First-principles data

compound; symmetry; system; theory; result
tetragonal PtV; P4/mmm; (100) in-plane biaxial strain of +1.5%; vdW-DF2; lowest zone-centre optic mode frequency (negative when imaginary) 120.8 1/cm
rhombohedral PtNi; R-3m; -; EAM (force field); lowest zone-centre optic mode frequency (negative when imaginary) 109.2 1/cm
Sr3Sc2O5Se; P4/mmm; on the lattice of Sr3Sc2O5Te; DFT-PBEsol; "lowest zone-centre optic mode frequency (negative when imaginary) -39.72 1/cm; orientationally averaged electronic relative permittivity ε_r,∞ 4.826; isotropically averaged refractive index n(λ → ∞) 2.197; birefringence Δn (n_e − n_o) -0.005"
orthorhombic SnMn2S4; Cmmm; +1.5% shear deformation between [010] and [100]; DFT-r2SCAN; lowest zone-centre optic mode frequency (negative when imaginary) 74.65 1/cm